With MACE-MPA-0 (machine-learned potential), we obtain for WHfO5 (space group No. 31) (ε_biax = +1% in the (100) plane) an energy relative to the unstrained cell of 3.043 meV/atom and a mean in-plane stress, positive in tension of 3.230 GPa.